Calculated properties

K2FeF5 in Pnma was studied in r2SCAN+U and HSE06, where its high-frequency relative permittivity equals 2.15, its vibrational part of the static dielectric constant equals 5.59, its optical refractive index equals 1.47, its optical birefringence equals 0.013, its reflectance R (hν < Eg) equals 0.036 and its electronic polarisability equals 7.90 Å³ per formula unit.

Within HSE06, half-Heusler TaCoSn in F-43m is found to have a high-frequency relative permittivity of 18.1, an optical refractive index of 4.26, an optical birefringence of 0.000, a reflectance R (hν < Eg) of 0.384 and an electronic polarisability of 10.5 Å³ per formula unit.

Within r2SCAN and r2SCAN+rVV10, Hg2TeBr3 in P21/c is found to have a high-frequency relative permittivity of 6.01, a vibrational part of the static dielectric constant of 10.9, an optical refractive index of 2.45, an optical birefringence of 0.371, a reflectance R (hν < Eg) of 0.177 and an electronic polarisability of 27.5 Å³ per formula unit.

Within r²SCAN, Ho2ZrS5 in Pnma is found to have a high-frequency relative permittivity of 8.28, a vibrational part of the static dielectric constant of 10.1, an optical refractive index of 2.88, an optical birefringence of 0.070, a reflectance R (hν < Eg) of 0.234 and an electronic polarisability of 27.2 Å³ per formula unit.

K3PO4 (tripotassium phosphate) in Pnma was studied in HSE06, where its high-frequency relative permittivity equals 2.27, its optical refractive index equals 1.51, its optical birefringence equals 0.003, its reflectance R (hν < Eg) equals 0.041 and its electronic polarisability equals 9.50 Å³ per formula unit. Experiment gives it a refractive index of 1.5.

Within HSE06, CaSnGeO5 in C2/c is found to have a high-frequency relative permittivity of 3.31, an optical refractive index of 1.82, an optical birefringence of 0.051, a reflectance R (hν < Eg) of 0.084 and an electronic polarisability of 10.7 Å³ per formula unit.

Within HSE06, Rb3Mo2Cl9 in P6_3/mmc is found to have a high-frequency relative permittivity of 3.03, an optical refractive index of 1.74, an optical birefringence of 0.092, a reflectance R (hν < Eg) of 0.073 and an electronic polarisability of 36.8 Å³ per formula unit.

Within r2SCAN+U and HSE06, MnCrF5 in C2/c is found to have a high-frequency relative permittivity of 2.42, a vibrational part of the static dielectric constant of 4.83, an optical refractive index of 1.56, an optical birefringence of 0.083, a reflectance R (hν < Eg) of 0.047 and an electronic polarisability of 6.94 Å³ per formula unit.